RuTa₂Si₂ (C2/m, no. 12), point defect Ag_Ru, 1 out of 6
functional: HSE
calculated HOMO-LUMO gap: 0.000 eV

Ni₃Ru₄ (C2/m, no. 12)
functional: GGA-PBEsol
density of states N(E) averaged over approximately EF ± 0.2 eV: 1.100 states/eV per atom
Hill shear modulus: 153.3 GPa
isotropic Young's modulus in the Voigt–Reuss–Hill (VRH) scheme: 392.1 GPa
Voigt-Reuss-Hill Poisson ratio ν_VRH: 0.278
polycrystalline longitudinal sound velocity: 6.637 km s⁻¹
vt (polycrystal): 3.678 km s⁻¹

Cd₆Fe (Cmcm, no. 63)
functional: r²SCAN
total magnetic moment per atom: 0.35 Bohr magnetons per atom

Pt5Pd (P4/mmm), (110) surface, 3.9 Å film
functional: HSE
remark: doubtful: it includes the strain energy of another functional's geometry
E_surf: 2.00 J/m2

orthorhombic CoSe₂ (010) (Pnnm, no. 58), 17.2 Å slab
functional: DFT-LDA
density of states N(E) averaged over approximately EF ± 0.2 eV: 0.586 states/eV per atom

AlZnMg₆ (P6̄m2, no. 187), point defect Hg_Al, 1 out of 6
functional: DFT-LDA
remark: doubtful: it includes the strain energy of another functional's geometry
substitutional energy: -1.03 eV

Cd₅MgS₄Te₂ (P3m1, no. 156), point defect V_Te (q = 0) (next to 1 Cd and 3 Mg), 36 atoms per supercell, pure elements as reference
functional: LAK
remark: doubtful: it includes the strain energy of another functional's geometry
defect formation enthalpy ΔHf: 2.47 eV

GaFeCrV (F4̄3m, no. 216)
functional: PBEsol+DMFT
largest local d moment surviving at long times in the paramagnet: 1.534 μB
largest unscreened (instantaneous) d-shell local moment: 2.443 μB

Cd₄SeSTe₂ (I4̄, no. 82)
functional: N12-SX
calculated energy band gap: 1.52 eV

InLa₇ (Fm3̄m, no. 225), point defect Ga_In, 1 out of 4
functional: r²SCAN
density of states N(E) averaged over approximately EF ± 0.4 eV: 1.361 states/eV per atom

Al₂In₂NP₃ (112̄0) (P3m1, no. 156), 5.8 Å slab
functional: GGA-PBEsol
E_surf: 0.81 J/m2

ScTe (P6₃/mmc, no. 194)
functional: BEEF-vdW
density of states N(E) averaged over approximately EF ± 0.4 eV: 0.722 states/eV per atom